First-principles data

Calculations on the (10-10) surface of TaSiC2 [P63mc] (11.1 Å film) with PBE yield a N(E) within ~0.2 eV of EF of 0.290 states/eV per atom.